DFT results

GaS (gallium(II) sulfide), neutral Ga monovacancy in a sheet, calculated in a cell of 36 atoms / GGA-PBE (remark: doubtful) / work function 5.75 eV
ScInN2 (R-3m), (10-10) surface, 5.6 Å film / GGA-PBEsol / work function 4.64 eV
delta-TiH2 (Fm-3m), (111) surface, 10.2 Å film / GGA-PBE / work function 4.15 eV
alpha-zirconium monosilicide(010) surface (Pnma), thickness t = 7.5 Å / GGA-PBE / work function 3.54 eV
Cu3Al2, (001) film, about 8 Å thick ({210} on the underlying cubic axes) / GGA-PBE / work function 4.33 eV
cubic InTe (indium monotelluride) (Fm-3m), (001) facet, thickness t = 12.3 Å / GGA-PBEsol / work function 4.36 eV
rhombohedral Ti₃N₂(0001) surface (R-3c), thickness t = 9.5 Å / r²SCAN+rVV10 / work function 4.60 eV
monoclinic Au₃In₂Sb(010) surface (C2/m), thickness t = 5.2 Å / GGA-PBEsol / work function 4.47 eV
monoclinic FeMoSi₂(001) surface (P2₁), thickness t = 4.7 Å / GGA-PBEsol / work function 4.02 eV
monoclinic PdNiSi₂(001) surface (P2₁), thickness t = 9.3 Å / GGA-PBE / work function 4.67 eV
orthorhombic nickel monosilicide(001) surface (Pnma), thickness t = 8.3 Å / GGA-PBEsol / work function 4.48 eV [experimental value: NiSi (Pnma): work function 4.7 eV]
orthorhombic Hf₂TiC₃(001) surface (Immm), thickness t = 19.1 Å / GGA-PBEsol / work function 3.42 eV